Computed values

Calculations on CdHfN₂ (space group R3̄m) with LAK (remark: doubtful: it includes the strain energy of another functional's geometry) yield an energy of formation of -0.9 eV/atom.

Calculations on YScSe₂O₆F₂ (space group Pm) with optB88-vdW (remark: doubtful: it includes the strain energy of another functional's geometry) yield an energy of formation of -2.5 eV/atom.

With BEEF-vdW, we obtain for LiTiPdIn (space group F4̄3m) an energy of formation of -0.4 eV/atom.

With r2SCAN+SOC, we obtain for NaAg₂InCl₆ (space group R3) an energy of formation of -1.2 eV/atom.